Na4AgCl5 (space group I4/m) by a fit to the RPA's screening (on r2SCAN's bands) => inverse range of the screening 1.28 Å⁻¹
SrI2 (strontium diiodide) (space group Pbca) by a fit to the RPA's screening (on r2SCAN's bands) => inverse range of the screening 1.16 Å⁻¹
scheelite-type CaMoO4 (space group I41/a) by a fit to the RPA's screening (on r2SCAN's bands) => inverse range of the screening 1.42 Å⁻¹
Zn2SiS4 (space group I-42m) by a fit to the RPA's screening (on r2SCAN's bands) => inverse range of the screening 1.27 Å⁻¹
C6O2F4 (space group P21/c) by a fit to the RPA's screening (on r2SCAN's bands) => inverse range of the screening 1.32 Å⁻¹
cubic boron monoarsenide by a fit to the RPA's screening (on r2SCAN's bands) => inverse range of the screening 1.36 Å⁻¹
ordered Hg0.2Cd0.8Te (space group I-4m2) by a fit to the RPA's screening (on r2SCAN's bands) => inverse range of the screening 1.12 Å⁻¹
ordered MoSe0.5S1.5 (space group P63/mmc) by a fit to the RPA's screening (on r2SCAN's bands) => inverse range of the screening 1.37 Å⁻¹
BaPbSi2O6 (space group Cmcm) by a fit to the RPA's screening (on r2SCAN's bands) => inverse range of the screening 1.33 Å⁻¹
Bi2SeS2 (space group R-3m) by a fit to the RPA's screening (on r2SCAN's bands) => inverse range of the screening 1.20 Å⁻¹
AgCd2AlO4 (space group Pmn21) by a fit to the RPA's screening (on r2SCAN's bands) => inverse range of the screening 1.34 Å⁻¹
La(CN2)F (space group Cmcm) by a fit to the RPA's screening (on r2SCAN's bands) => inverse range of the screening 1.41 Å⁻¹
barium scandium aluminum oxide (Ba6Sc2Al4O15) (space group Cc) by a fit to the RPA's screening (on r2SCAN's bands) => inverse range of the screening 1.37 Å⁻¹
InAlSb2 (space group P-4m2) by a fit to the RPA's screening (on r2SCAN's bands) => inverse range of the screening 1.12 Å⁻¹
ilmenite-type cadmium metagermanate by a fit to the RPA's screening (on r2SCAN's bands) => inverse range of the screening 1.46 Å⁻¹
As2Se2S (space group C2/m) by a fit to the RPA's screening (on r2SCAN's bands) => inverse range of the screening 1.22 Å⁻¹